Simulation summary

At the PET-OMAD-S (machine-learned potential) level, AgGe2P3 (Imm2) shows a formation energy of 0.00 eV per atom.
At the hybrid DFT (HSE06) level, NaAc2RuSe6 (Fm-3m) (remark: not the ground state; doubtful: it includes the strain energy of another functional's geometry) shows a formation energy of -1.09 eV per atom.
At the HSE03 level, MnSe (R-3m) shows a net magnetic moment of 0.00 μB per atom.
At the hybrid DFT (HSE06) level, YTaPb (P4/nmm) (remark: without LO-TO splitting) shows a highest zone-center phonon frequency of 175 cm⁻¹.
At the DFT (r2SCAN) level, Mg4Rh2PtAu (R-3m) (-0.5% biaxial strain parallel to (0001)) shows a lattice constant a of 4.399 Å, a lattice constant c of 21.72 Å, a density of 9.515 g/cm³, a mean distance to the nearest neighbour of 2.679 Å, a shortest distance from Rh to its first shell of neighbours of 2.675 Å and a longest distance from Rh to its first shell of neighbours of 2.742 Å.
According to DFT (PBEsol), FeNb2O6 (P42/mnm) has a net magnetic moment of 0.44 μB per atom.
According to DFT (PBEsol), ScIn2S4 (Imma) (applied [100]–[001] shear of +3%) has a density of states within about 0.4 eV of the Fermi level of 0.396 states/eV per atom, an energy relative to the unstrained cell of 1.620 meV/atom and a shear stress of 0.760 GPa.
According to r²SCAN+SOC, zinc-blende BeTe (applied [110]–[001] shear of +2.25%) has an energy relative to the unstrained cell of 1.864 meV/atom and a shear stress of 1.172 GPa.